With r2SCAN meta-GGA, we obtain for Ti2Au2In3Ga (space group Fmmm) a mean distance from Ga to its 12 nearest neighbours of 2.964 Å.